Calculated properties

Formula	Case	Functional	Remark	Result
the reaction Al(C2H5)* + H* → Al* + C2H6* on Al/Ru-terminated RuAl(110)	-	RPBE//rev-vdW-DF2	this method puts whole depositions too far uphill	ΔE of reaction with adsorbates at infinite separation 0.57 eV
the reaction Ta((CH3)3CN)(HN(CH3)2)(N(CH3)2)(NH2)* → Ta((CH3)3CN)(N(CH3)2)(NH2)* + HN(CH3)2* on N-terminated ε-TaN(10-11)	-	RPBE//rev-vdW-DF2	this method puts whole depositions too far uphill	ΔE of reaction with adsorbates at infinite separation -1.58 eV
the reaction CH3C(CH2)NH2* → CH3C(CH)NH2* + H* on Pt(111)	-	rev-vdW-DF2	not checked against measurements	ΔE of reaction with adsorbates at infinite separation 0.16 eV
CH3CHCHC* → CH3CCHC* + H* on Rh(100)	-	rev-vdW-DF2	not checked against measurements	ΔE of reaction with adsorbates at infinite separation 0.12 eV
Ge(001)-(2×1)-H surface	reaction Cl(g) + H* → HCl(g) (abstraction by a radical) at a surface Ge atom, 2.56 nm² cell	HSE06-D3(BJ)//r2SCAN+rVV10 with a ωB97M-V cluster correction	not checked against measurements; the path is probably at a poor site	reaction energy after desorption of the gaseous product, relative to the separated reactants -1.38 eV; E_rxn with the gaseous product still adsorbed, relative to the separated reactants -1.59 eV; energy needed to release the adsorbed product into the gas phase 0.21 eV
uncovered TiN(100) surface	reaction CoCp2 → Co(C5H5)* + C5H5* (dissociative adsorption), 1.16 nm² cell	rev-vdW-DF2//r2SCAN+rVV10	not checked against measurements	energy change from the separated reactants to the product, at the best site located -2.64 eV
reaction Ir(cod)(Cp)* + O* → Ir(Cp)* + cyclo[CH(O)CH2CH2CHCHCH2CH2CH]* on Ir(211)	cod: 1,5-cyclooctadiene	r2SCAN+rVV10//rev-vdW-DF2	this method puts whole depositions too far uphill; an adsorbate's ring lies on the surface, and has nearly left its metal	ΔE of reaction with adsorbates at infinite separation -0.88 eV
bare (-111) surface of monoclinic HfO2	reaction Zr(NMe2)4 → Zr(NMe2)3* + NMe2* (dissociative adsorption), 1.31 nm² cell	rev-vdW-DF2//r2SCAN+rVV10	not checked against measurements; other bonds change too	reaction energy relative to the separated reactants -2.60 eV
otherwise clean Ge(001)-(2×1) surface	reaction CH3* + H* → CH4(g) (recombinative desorption) at neighbouring atoms of two dimers in one row (Ge-CH3 and Sn-H), 2.56 nm² cell	r2SCAN+rVV10	not checked against measurements	ΔE_rxn (separated products) 0.32 eV; energy change of reaction up to the adsorbed products 0.34 eV; energy needed to release the adsorbed product into the gas phase -0.02 eV
amorphous ZrSiO4	reaction Si-O + NH3 → Si-NH2 + H-O of one molecule with one Si-O bond, at one 1.68 Å bond picked for a low product, with the attacked Si bonded to 4 O, and the leaving O to 1 Si and 2 Zr at angles of 101° and 129° to the bond	rev-vdW-DF2 on r2SCAN+rVV10 geometries	the same calculation in r2SCAN+rVV10 missed its lab check on reaction energies; a learned potential made the glass; other bonds change too; the search is unsure in glasses with a metal	product-state energy with the free molecule plus empty glass as the zero of energy (negative = more stable) -0.95 eV
the reaction SiH3CH3* → SiH2CH3* + H* on Si-terminated tetragonal MoSi2(112) precovered with 2.4 (CH3)3CN per nm²	1.65 nm² cell	RPBE//rev-vdW-DF2	not checked against measurements	ΔE of reaction with adsorbates at infinite separation -0.10 eV
the reaction Mo(CO)6* → Mo(CO)5* + CO* on Mo/N-terminated β-Mo2N(001)	-	r2SCAN+rVV10//rev-vdW-DF2	this method puts whole depositions too far uphill	ΔE of reaction with adsorbates at infinite separation -1.59 eV
reaction Rh(CO)* → Rh* + CO* on Si-terminated MnP-type RhSi(011) (axes b < a < c) precovered with 2.5 Cl per nm²	1.58 nm² cell	optB88-vdW//rev-vdW-DF2	this method puts whole depositions too far uphill	ΔE of reaction with adsorbates at infinite separation 0.75 eV
amorphous Si3N4 with 4.3 NH2 and 4.3 NH per nm²	etch step (*N)2Si(OH)2 + H2O(g) → (*N)Si(OH)3 + *NH (H2O breaking the Si-N back bond, with a neighbouring group of the surface as the proton's relay; once the site has reacted with 1 H2O), at the Si that starts bonded to O at 1.65, O at 1.66, N at 1.74 and N at 1.74 Å, whose 1.74 Å bond breaks, 1.16 nm² cell	RPBE//r2SCAN+rVV10	not checked against measurements; its edge-sharing tetrahedra may be unusually reactive; one patch of a glass that a learned potential made; one site of one small amorphous model; the surface is metastable, as it has a lower form	reaction energy from separated reactants to product -0.65 eV
unpassivated, adsorbate-free Ge(001) surface, 2×1	reaction S (adatom) + Ge (top layer) → S (top layer) + Ge (adatom) (an adatom's exchange into the top layer), 2.56 nm² cell	HSE06-D3(BJ)//r2SCAN+rVV10	not checked against measurements	energy of reaction 0.53 eV; reaction energy to the product, at the best site found 0.12 eV
the reaction Al(iPr-amd)Cl* → AlCl* + iPr-amd* on Al/Cu-terminated θ-CuAl2(101)	iPr-amd: N,N'-diisopropylacetamidinate	r2SCAN+rVV10//rev-vdW-DF2	this method puts whole depositions too far uphill	ΔE of reaction with adsorbates at infinite separation 0.52 eV
pristine Ta(110) surface	reaction F* + BF2* → BF3 (ligand's removal by a reducing agent's fragment; following BF3 → BF2* + F*; the grafted B is bonded to three Ta of the surface), 1.23 nm² cell	rev-vdW-DF2//r2SCAN+rVV10	not checked against measurements	ΔE_rxn (separated products) 1.31 eV; energy change of reaction up to the adsorbed products 0.58 eV; energy needed to release the adsorbed product into the gas phase 0.73 eV
hydroxylated β-Ga2O3(010) with a terminal-OH coverage of 5.8 per nm² and a bridging-OH coverage of 5.8 per nm²	reaction O-H* + GaMe2(OiPr) → O-GaMe(OiPr)* + CH4 (first ligand exchange), 1.37 nm² cell	rev-vdW-DF2//r2SCAN+rVV10	not checked against measurements; other bonds change too	E_rxn with the gaseous product still adsorbed, relative to the separated reactants -2.19 eV
amorphous phase of CaMgSi2O6	reaction Ca-O + H2 → Ca-H + H-O of one molecule with one Ca-O bond, at one 2.31 Å bond picked for a low transition state, with the attacked Ca bonded to 6 O, and the leaving O to 1 Si and 2 Ca at angles of 108° and 132° to the bond	r2SCAN on r2SCAN+rVV10 geometries	the same calculation in r2SCAN+rVV10 missed its lab check on reaction energies; a learned potential made the glass; other bonds change too; the search is unsure in glasses with a metal; the attacked bond doesn't fully break	product-state energy with the free molecule plus empty glass as the zero of energy (negative = more stable) 0.95 eV
SiCl4* scission to SiCl3* + Cl* over Ni-terminated δ-phase Ni2Si (100) (lattice axes b < a < c) carrying 3.8 preadsorbed SiCl per nm²	1.05 nm² cell	RPBE//rev-vdW-DF2	not checked against measurements	ΔE of reaction with adsorbates at infinite separation -0.80 eV
the reaction Hf(CH3O)(MeCp)2(CH3)(NH3)* → Hf(CH3O)(MeCp)2(NH3)* + CH3* on Hf/N-terminated HfN(100)	-	optB88-vdW//rev-vdW-DF2	this method puts whole depositions too far uphill	ΔE of reaction with adsorbates at infinite separation 0.35 eV
α-cristobalite SiO2(101) with 4.9 single silanols per nm²	etch step (*O)3SiF + HF(g) + NH3(g) → (*O)2SiF2 + *OH + NH3(g) (HF breaking the Si-O back bond, with NH3 as the proton's relay), 1.63 nm² cell	ωB97M-V//r2SCAN+rVV10 with a CCSD(T) cluster correction	not checked against measurements	ΔE_r from isolated reactants to desorbed products 0.17 eV; energy change from the separated reactants to the products as adsorbed, desorption not included -0.41 eV
reaction Cu(hfac)(cod)* + O* → Cu(hfac)* + cyclo[CH(O)CH2CH2CHCHCH2CH2CH]* on Cu(111)	cod: 1,5-cyclooctadiene, hfac: hexafluoroacetylacetonate	rev-vdW-DF2	this method puts whole depositions too far uphill	ΔE of reaction with adsorbates at infinite separation 0.13 eV
reaction (Cp)* → cyclo[CCHCHCHCH]* + H* on Si-terminated NiSi2(111) precovered with 5.2 CH3 per nm²	1.15 nm² cell	optB88-vdW//rev-vdW-DF2	not checked against measurements	ΔE of reaction with adsorbates at infinite separation 0.12 eV